Simulation summary

polar Pca2_1 Hf0.5Zr0.5O2(001) slab between the Ti faces of two TiN(111) electrodes shorted together, 8 cation planes thick, ordered alloy, rock-salt TiN strained to fit the film, abrupt single-domain model, polarization counted from cubic fluorite, with 1/2 O removed and 1/2 N added for each outermost cation at its top interface, polarized away from the top interface by LDA on r2SCAN+rVV10 geometries (remark: the same calculation in HSE06 missed its lab check; the film became distorted at an interface) -> electron barrier (interface that the polarization points away from) 0.94 eV, electron barrier (interface that the polarization points toward) 0.31 eV, hole barrier (interface that the polarization points away from) 3.01 eV, hole barrier (interface that the polarization points toward) 3.65 eV
short-circuited Pt/o-Hf0.5Zr0.5O2/Pt heterostructure (polar Pca2_1 phase, all layers (111)-oriented), 6 cation planes thick, ordered alloy, fcc Pt strained to fit the film, abrupt single-domain model, polarization counted from cubic fluorite, with Y in place of all the outermost cations and 1/2 O removed for each outermost cation at its top interface, polarized away from the top interface by PBEsol with a finer k-mesh on r2SCAN+rVV10 geometries (remark: the same calculation in HSE06 missed its lab check) -> electron barrier (interface that the polarization points away from) 3.04 eV, electron barrier (interface that the polarization points toward) 2.14 eV, hole barrier (interface that the polarization points away from) 0.97 eV, hole barrier (interface that the polarization points toward) 1.86 eV